Calculated properties

Crystal; Case; Method; Remark; Quadrupole coupling C_Q of ⁷¹Ga [MHz]
InGaZnO4 in a low-density amorphous state at 5.53 g/cm³; Ga atom (bonded to 5 O at 1.83 to 1.98 Å), undefected host, quenched structure no. 5; r²SCAN with semicore states; "such values missed their lab check; a learned potential made the glass"; -7.1